We ran LAK on r2SCAN geometries on an O atom (bonded to 1 In and 2 Ga; 3.30 Å from the defect) at an O vacancy (charge 0; the missing O was bonded to 2 In and 1 Ga; nearest metals Ga at 1.6 Å, In at 1.9 Å, In at 2.6 Å, Ga at 3.1 Å and In at 3.6 Å) in amorphous In-Ga mixed oxide with a molar In-to-Ga ratio of 2:1 (remark: such values missed their lab check; a learned potential made the glass) and found that its quadrupole coupling C_Q of ¹⁷O is 4.74 MHz.
When an O atom (bonded to 1 In and 2 Ga; 3.90 Å from the defect) at an O vacancy holding one H (charge +1; as H on metal; the missing O was bonded to 3 Ga; nearest metals Ga at 1.5 Å, Ga at 1.9 Å, Ga at 3.4 Å, Ga at 3.6 Å and Ga at 3.6 Å) in amorphous In-Ga mixed oxide with a molar In-to-Ga ratio of 1:5 is calculated with LAK on r2SCAN geometries (remark: such values missed their lab check; a learned potential made the glass; includes a lasting rearrangement of the glass), the quadrupole coupling C_Q of ¹⁷O is 5.38 MHz.
We ran HSE06 on r2SCAN geometries on an O atom (bonded to 1 Ga and 2 Zn; 2.96 Å from the defect) at interstitial H (charge -1; as a hydroxyl; nearest metals Ga at 2.4 Å, Zn at 2.5 Å, Ga at 2.7 Å, Zn at 2.8 Å and Ga at 2.9 Å) in amorphous Ga-Zn mixed oxide with a molar Ga-to-Zn ratio of 2:1 (remark: such values missed their lab check; a learned potential made the glass; metals trap two of the electrons; includes a lasting rearrangement of the glass) and found that its quadrupole coupling C_Q of ¹⁷O is 5.61 MHz.
We ran HSE06 on r2SCAN geometries on an O atom (bonded to 2 In and 2 Zn; 3.50 Å from the defect) at interstitial H (charge -1; as a hydroxyl; nearest metals Zn at 2.5 Å, Zn at 2.7 Å, In at 2.8 Å, In at 2.8 Å and In at 3.0 Å) in amorphous In-Zn oxide (In:Zn = 1:1) (remark: such values missed their lab check; a learned potential made the glass; it may ionize in a larger cell; metals trap two of the electrons, and in HSE06 such forms are almost never as stable as charge +1) and found that its quadrupole coupling C_Q of ¹⁷O is 4.18 MHz.